Task: estimate the rev-vdW-DF2 result for the reaction Hf(MeCp)(NH)* → Hf(NH)* + (MeCp)* on Hf/N-terminated HfN(100) (remark: close to its periodic image, so may depend on the cell's size).
Answer: d(Hf–C) at the transition state for the bond being cleaved 3.83 Å, magnitude of the imaginary frequency at the transition state in the rigid-slab approximation 50 cm^-1, total net Bader charge of the adsorbed species in the TS geometry -0.86 e and zero-point energy correction to the forward activation energy -0.04 eV

Task: estimate the rev-vdW-DF2 result for the reaction Hf(cyclo[C(CH2)CHCHCHCH])(CH3O)(MeCp)(CH3)* → Hf(CH3O)(MeCp)(CH3)* + cyclo[C(CH2)CHCHCHCH]* on Si-terminated HfSi(210) (axes b < c < a).
Answer: d(Hf–C) at the transition state for the bond being cleaved 2.55 Å, magnitude of the imaginary frequency at the transition state in the rigid-slab approximation 154 cm^-1, total net Bader charge of the adsorbed species in the TS geometry -1.13 e and zero-point energy correction to the forward activation energy -0.01 eV